DFT results

With MACE-MPA-0 (machine-learned potential), we obtain for HfTiMnRh intermetallic (P4mm, #99) (remark: without LO-TO splitting) a highest zone-center phonon frequency of 274 cm⁻¹.
With PET-OMAD-S (machine-learned potential), we obtain for the barium platinum copper germanide BaPtCuGe2 (I-4m2, #119) (remark: without LO-TO splitting) a highest zone-center phonon frequency of 211 cm⁻¹.
Calculations on LaIrIn3 intermetallic (I4mm, #107) with r2SCAN (remark: doubtful: it relaxed to a cell whose proportions differ from the given one's by over 8%; without LO-TO splitting) yield a highest zone-center phonon frequency of 197 cm⁻¹.
Calculations on the calcium magnesium antimonide CaMg2Sb2 (P-3m1, #164) with PBEsol (remark: without LO-TO splitting) yield a highest zone-center phonon frequency of 244 cm⁻¹.
Calculations on Ru3Ga intermetallic (I4/mmm, #139) with PBEsol (remark: without LO-TO splitting) yield a highest zone-center phonon frequency of 248 cm⁻¹.
Calculations on the lutetium copper oxide Lu3CuO6 (P-1, #2) with PBEsol (remark: without LO-TO splitting) yield a highest zone-center phonon frequency of 633 cm⁻¹.
Calculations on the platinum nickel silicide PtNi2Si4 (R-3m, #166) with PBEsol (remark: without LO-TO splitting) yield a highest zone-center phonon frequency of 383 cm⁻¹.
With r2SCAN, we obtain for Sr2Ru4Ge2AsP (Amm2, #38) (under biaxial strain of +1% in the (100) plane) (remark: without LO-TO splitting) a highest zone-center phonon frequency of 380 cm⁻¹.